Computed values

r2SCAN+U shifted to the HSE06 gap gives FeClO₂ (P2/c, #13) a refractive index at 589 nm (nearly perpendicular to the ab plane) of 2.38, a refractive index at 589 nm (along b) of 2.45 and a refractive index at 589 nm (at 8° from a) of 3.69.